{"compound": "native copper oxide, modeled as Cu2O(100) with 5.6 bridging OH groups per nm², versus SiOCH, modeled as methylated amorphous SiO2 with 2.8 Si-CH3 and 1.4 OH groups per nm²", "system": "initial uptake of bis(ethylcyclopentadienyl)ruthenium after the inhibitor aniline (100 Pa; a full layer wherever it stays), precursor partial pressure 10 Pa", "method": "transition-state theory on r2SCAN+rVV10 (no better than guessing on published processes)", "remark": "this method missed its lab check on sticking probabilities; first steps on ideal surfaces, not a film's selectivity; one patch of a glass that a learned potential made; the limits are for a further step that takes 1 s or no time; the slab may have a lower form; this approach missed its lab check on selectivity; uptake on SiOCH is rough; uptake on oxidised Cu is rough", "lower end of the estimated range of log10 of the oxidised Cu versus SiOCH uptake-rate ratio at 150 °C": -20.0, "upper estimate of the log10 relative uptake rate, surface-oxidized Cu versus SiOCH, at 150 °C": -16.1}